Computed values

At the ωB97M-V//ωB97X-D3(BJ) level, electron ionization of gaseous InCl2(OH2) with neutral loss of InCl2 to leave H2O⁺ and 2 free electrons (remark: not checked against measurements) shows a thermochemical threshold energy at 0 K of 13.11 eV. At the r2SCAN+rVV10 level, RuCp2 adsorbed on bare Ge(100), with buckled dimers (p(2×2)) (molecularly adsorbed at 0.78 per nm²) (remark: partly dissociated, with a bond stretched by over 18%) shows a net Bader charge on the adsorbate of -0.22 e and a vacuum level shift on adsorption of -1.09 eV. According to RPBE ΔSCF on r2SCAN+rVV10 geometries, an O atom (in C10H14CuO4; bonded to C, and to 2 Mo of the surface; O-C 1.32 Å, O-surface Mo 2.17 to 2.22 Å) of the adsorbed product of the step Cu(acac)2 → Cu(acac)* + acac* on pristine Mo(110) (coverage = 0.89/nm2) (remark: its lab check passed, but had no case like this; the product may have lower forms) has a core-level O 1s binding energy (from the Fermi level, calibrated to one measured line) of 532.14 eV. At the DD-PBE0 on HSE06 geometries level, the Au_Zn defect in wurtzite OZn (charge 0, spin 1/2, about Cs symmetry, nucleus: O with 4 Zn at 1.98 Å, 3.23 Å from the atom with the most spin) shows a quadrupole coupling eQVzz/h of ¹⁷O of -0.46 MHz and a net spin on the atom (in its Voronoi cell) of 0.009 electrons. According to PBE0-D3(BJ), gaseous SnH3(NEt2) has a shortest Sn-H distance (centre to ligand) of 1.707 Å, a longest Sn-H distance (centre to ligand) of 1.719 Å, a Sn-N distance (centre to ligand) of 2.038 Å, an intrinsic atomic orbital charge on the central Sn of 0.79 e and a Bader charge on the central Sn of 1.59 e. According to ωB97X-D3(BJ), gaseous SnCl3(NH2)⁻ (doublet, anion of: amidotrichlorotin) has a shortest Sn-Cl distance (center to ligand) of 2.419 Å, a longest Sn-Cl distance (center to ligand) of 2.506 Å, a Sn-N distance of 2.036 Å, a smallest Cl-Sn-Cl angle of 100 degrees, a largest Cl-Sn-Cl angle of 158 degrees and a smallest Cl-Sn-N angle of 93 degrees. According to r2SCAN ΔSCF on r2SCAN+rVV10 geometries, a surface Ti atom (bonded to 5 N, and to O of the adsorbate; 0.2 Å above the adsorbate-free surface's top heavy atom) beside intact adsorbed MeCHO on bare TiN(100) (coverage 0.86 per nm²) (remark: its lab check passed, but had no case like this) has a core-level Ti 2p3/2 binding-energy shift (relative to the substrate's own line) of 0.77 eV, an initial-state part of the Ti 2p3/2 shift (relative to the substrate's own line) of 0.59 eV and a final-state (screening) part of the Ti 2p3/2 shift (relative to the substrate's own line) of 0.18 eV. At the DD-RSH-CAM level, the W_i defect in rutile (O2Ti) (remark: this charge state isn't settled) shows a distance from the W atom to its nearest neighbour, O (charge +1) of 2.00 Å and a distance from the W atom to its nearest neighbour, O (charge 0) of 2.00 Å. According to HSE06, polar orthorhombic (Pca21) ZrO2 with S on 6.25% of the anion sites (stress-free, Zr32O60S4 cell) (remark: not checked against measurements) has a Hill bulk modulus of 191 GPa and a Hill shear modulus of 87 GPa. According to PBEsol, diffusion of the interstitial O along the Σ9 (221)[1-10] symmetric tilt grain boundary in CsCl-type NiAl (remark: not checked against measurements) has a migration barrier (along [1-10]) of 0.53 eV, a migration barrier (along [11-4]) of 1.80 eV, a migration barrier in the easiest direction minus the bulk's of 0.38 eV and a migration barrier in the easiest direction minus the bulk's, plus the segregation energy of -1.46 eV. At the RPBE on rescaled r2SCAN geometries level, a free-standing 2.99 nm thick (0001) film of Ru (space group P63/mmc) (14 layers of atoms, upper face decorated with ordered nitrogen adatoms (7.9 nm⁻²), J ∥ [1-100], T = 300 K) (remark: not checked against measurements) shows a ballistic conductance per width of 50.7 G₀/nm, a ballistic conductance per cross-sectional area of 1.30 ×10¹⁵ S/m², a ratio to the bulk's ballistic conductance per area of 0.942, a ratio to the bulk's conductivity (at the same constant relaxation time) of 0.717 and a ratio to the clean film's ballistic conductance (along the same crystal direction) of 0.900. According to RPBE//r2SCAN+rVV10, the reaction O(surface) + 2 HF(g) → 2 F(surface) + H2O(g) on SiO2(0001) (α-quartz, initially bare, Si-O-Si terminated) after O → 2 F substitution at 0.7 sites/nm² (periodic surface cell, 1.44 nm² in area) (remark: not checked against measurements) has a mean reaction energy (from zero up to this coverage) of -1.78 eV. According to LAK on r2SCAN geometries, Ga-doped 3C-SiC (F-43m) with 6.25% of the Si sites substituted (3.0×10²¹ cm⁻³) (periodic dopants in charge state q = 0, undoped lattice parameters from r2SCAN, w/o SOC) (remark: the same calculation in HSE06 missed its lab check) has a calculated change in the band gap (undoped host with as many holes in jellium) of 0.082 eV, an optical effective mass (undoped host with as many holes in jellium) of 0.742 m_e and a unscreened plasma energy (undoped host with as many holes in jellium) of 2.37 eV. According to HSE06 on r2SCAN geometries, a Zn atom (bonded to 5 O; 2.82 Å from the defect) at an O vacancy (charge 0; the missing O was bonded to 3 In and 1 Zn; nearest metals Zn at 1.8 Å, In at 2.0 Å, In at 2.5 Å, In at 2.7 Å and Zn at 2.8 Å) in amorphous indium zinc oxide with an atomic In:Zn ratio of 1:1 (remark: such values missed their lab check; a learned potential made the glass; the sign means little, as η is near 1) has a quadrupole coupling C_Q of ⁶⁷Zn of -15.3 MHz. According to PBEsol on HSE06 geometries, Zn on Si's site next to a vacancy of Si in diamond cubic Si (space group Fd-3m) (charge -1, spin 1/2, about Cs symmetry, nucleus: Si with 3 Si at 2.36 to 2.41 Å and 1 Zn at 2.76 Å, 3.62 Å from the atom with the most spin, mean of 2 alike) has a net spin on the atom (in its Voronoi cell) of 0.039 electrons. At the optB86b-vdW level, AbC CbA-stacked bilayer PtSe2 with antiparallel layer orientation (sites labeled bottom to top, uppercase for anions and lowercase for cations) (remark: not checked against measurements; sensitive to the choice of valence shells) shows an energy relative to AbC AcB stacking of 129.18 meV per unit cell and an interlayer spacing between the facing atomic planes of 3.741 Å. At the r2SCAN+rVV10//rev-vdW-DF2 level, *CH2CHCC → *CHCHCC + *H over Cu(111) (remark: not checked against measurements) shows a reaction energy (each species adsorbed separately) of 0.19 eV. At the optB88-vdW//rev-vdW-DF2 level, adsorbed SiCl2I2 on Ni/Si-terminated NiSi(111) (remark: the same calculation in rev-vdW-DF2 missed its lab check on binding energies) shows a harmonic free energy of adsorption at 10 Pa (200 °C) of 0.56 eV, a harmonic free energy of adsorption at 10 Pa (300 °C) of 0.83 eV and a harmonic free energy of adsorption at 10 Pa (400 °C) of 1.09 eV. According to r2SCAN, H_i in a-In-Ga-O (In:Ga = 1:2) (180-atom cell, configuration 5) (remark: a learned potential made the glass; the activation energy is too high, to judge by measurements) has a long-range migration barrier from the deepest site (charge +1) of 1.37 eV. According to ωB97M-V//ωB97X-D3(BJ), the dissociation of SiHClBrI⁻ into SiClBrI and H⁻ in the gas phase (remark: not checked against measurements) has a dissociation energy at 0 K of 4.05 eV. At the LAK ΔSCF on r2SCAN geometries level, an O atom (neighbours Ga at 1.84 Å (which has 4 O), In at 2.21 Å (6 O), In at 2.36 Å (5 O)) in amorphous phase of In-Ga-Zn-O with 5:1:6 cation stoichiometry (quenched structure 3, no defects) (remark: not checked against measurements; a learned potential made the glass) shows a core-level O 1s binding-energy shift (relative to its element's mean in the defect-free film) of -0.01 eV. At the ωB97M-V/C-PCM//B3LYP-D4 level, Si(GeH3)(OH)2-H + H2O (aqueous Si-H cleavage, SiGe cluster model) (microsolvated by 3 additional waters, in pure water, associative channel) (remark: this method missed its lab check) shows a Gibbs energy of the reactant complex relative to the separated reactants (25 °C) of 10.4 kJ/mol, a Gibbs energy of the intermediate relative to the separated reactants (adduct, 25 °C) of 92.5 kJ/mol, a Gibbs energy of the second transition state relative to the separated reactants (Si-H breaks and H transfer, 25 °C) of 102.1 kJ/mol and a Gibbs energy of the product complex relative to the separated reactants (25 °C) of -73.7 kJ/mol. At the r2SCAN level, zb-Al0.75Sc0.25N:Ga with Ga on 8.33% of cation sites (cell and ions relaxed to zero stress, single Al32Sc12Ga4N48 SQS cell) (remark: not checked against measurements) shows an energy relative to the wurtzite phase of 93.2 meV per formula unit. At the rev-vdW-DF2 level, SiBrCl3(ads) → SiCl3(ads) + Br(ads) on Si-terminated NbSi2(10-12) (remark: this method missed its lab check) shows an activation barrier from the adsorbed reactant of 0.34 eV and an energy of the transition state relative to the gas-phase reactant of -0.10 eV.